According to PBEsol, antisite disorder in MoSi2 (space group I4/mmm) (long-range order parameter 0.90, where 1 is ordered and 0 random) has an rms displacement u_rms of atoms from their lattice sites of 0.13 Å and a largest principal strain against the perfect crystal at equal volume (in any cell, uncertain by up to 2 points) of 0.4 %.
According to PBEsol, Si randomly substituted for Ta in tantalum nitride TaN (space group Fm-3m, cubic) (5.8 defects per 100 lattice sites, i.e. 12% of the Ta sublattice) (remark: the perfect host distorts too; part may come from the host's own distortion; many defects may have changed form on relaxing) has an rms displacement u_rms of atoms from their lattice sites of 0.25 Å and a largest principal strain against the perfect crystal at equal volume (in any cell, uncertain by up to 2 points) of 1.1 %.
At the PBEsol level, N atoms randomly occupying interstitial sites in Ta (space group Im-3m, cubic) (3.0 for every 100 atomic sites of the perfect crystal) shows an rms displacement u_rms of atoms from their lattice sites of 0.12 Å, a largest principal strain against the perfect crystal at equal volume (in any cell, uncertain by up to 2 points) of 0.8 % and a mean number of tantalum neighbours around an interstitial of 6.
According to PBEsol, randomly placed interstitial O atoms in Ir (space group Fm-3m) (12.0 per 100 lattice sites) has an rms displacement u_rms of atoms from their lattice sites of 0.24 Å, a largest principal strain against the perfect crystal at equal volume (in any cell, uncertain by up to 2 points) of 0.7 % and a mean number of iridium neighbours around an interstitial of 4.
According to PBEsol, antisite disorder in CuAl2 (space group I4/mcm) (long-range order parameter 0.51, where 1 is ordered and 0 random) (remark: the lattice partly rebuilt itself on relaxing; a cell changed shape, which a film might not allow) has an rms displacement u_rms of atoms from their lattice sites of 0.62 Å and a largest principal strain against the perfect crystal at equal volume (in any cell, uncertain by up to 2 points) of 3.6 %.
According to PBEsol, randomly placed Mo atoms on Si sites in Mo3Si (space group Pm-3n) (6.2 per 100 lattice sites, or 25% of the Si sites) has an rms displacement u_rms of atoms from their lattice sites of 0.03 Å and a largest principal strain against the perfect crystal at equal volume (in any cell, uncertain by up to 2 points) of 0.1 %.
At the PBEsol level, randomly distributed C vacancies in tantalum carbide TaC (space group Fm-3m, cubic) (2.9 defects per 100 lattice sites, i.e. 6% of the C sublattice) shows an rms displacement u_rms of atoms from their lattice sites of 0.03 Å and a largest principal strain against the perfect crystal at equal volume (in any cell, uncertain by up to 2 points) of 0.1 %.